First-principles data

Q: What does DFT-HSE06 give for RhV4Nb [F-43m] (under uniaxial strain of +3% in the [001] direction)?
A: The cell volume per atom is 14.1 Å^3/atom.

Q: What does MACE-MPA-0+D3(BJ) (machine-learned potential) give for SiGeSb2Se6 [R-3] (R-3 ordering, 0% unlike pairs)?
A: The energy per atom referenced to the R3 atomic arrangement is 1.491 meV atom⁻¹.

Q: What does LDA+U give for AgPt2IrO6 [R3]?
A: The calculated energy band gap is 0.00 eV.

Q: What does optB88-vdW give for Al2GaLa2Sb [P-6m2] (remark: doubtful: it includes the strain energy of another functional's geometry)?
A: The enthalpy of formation is -0.61 eV/atom.

Task: estimate the PET-OMat-S (machine-learned potential) result for Pd2SnSeS2 [C2/m].
Answer: bulk elastic modulus 36 GPa

Task: estimate the DFT (LDA) result for Co7Ti [Fm-3m] (-2.25% (001) biaxial strain).
Answer: magnetization M 0.93 μB per atom

Q: What does r2SCAN+SOC give for Cu3Ag5 [P2/m] (+0.8% (001) biaxial strain)?
A: The density of states within about 0.2 eV of the Fermi energy is 0.301 states/eV per atom.

Task: estimate the PET-OMat-S (machine-learned potential) result for Nb2SN [P63/mmc] (remark: without LO-TO splitting).
Answer: highest-frequency Γ mode without LO–TO splitting 507 cm-1